First-principles data

* MgBe2P2 (space group P-3m1): AFQMC on cohesion (with the RPA's size correction) AFQMC cohesive energy 3.73 eV/atom, ratio of the correlation contribution to the total cohesive energy 37.8 %
* magnesium silicide (Mg2Si) (space group Fm-3m): AFQMC on cohesion (with the RPA's size correction) AFQMC cohesive energy 2.83 eV/atom, ratio of the correlation contribution to the total cohesive energy 42 %
* chalcopyrite MgSnAs2: AFQMC on cohesion (with the RPA's size correction) AFQMC cohesive energy 3.127 eV/atom, ratio of the correlation contribution to the total cohesive energy 49 %
* magnesium hydroxyfluoride (Mg(OH)F) (space group Pnma): AFQMC on cohesion (with the RPA's size correction) AFQMC cohesive energy 4.54 eV/atom, ratio of the correlation contribution to the total cohesive energy 27 %
* LiSi2N3 (space group Cmc2_1): AFQMC on cohesion (with the RPA's size correction) AFQMC cohesive energy 5.62 eV/atom, ratio of the correlation contribution to the total cohesive energy 36.4 %
* chalcopyrite magnesium silicon arsenide: AFQMC on cohesion (with the RPA's size correction) AFQMC cohesive energy 3.46 eV/atom, ratio of the correlation contribution to the total cohesive energy 45.8 %
* matlockite-type BaBrF (space group P4/nmm): AFQMC on cohesion (with the RPA's size correction) AFQMC cohesive energy 4.85 eV/atom, ratio of the correlation contribution to the total cohesive energy 25 %
* scheelite-type rubidium periodate: AFQMC on cohesion (with the RPA's size correction) AFQMC cohesive energy 2.969 eV/atom, ratio of the correlation contribution to the total cohesive energy 74 %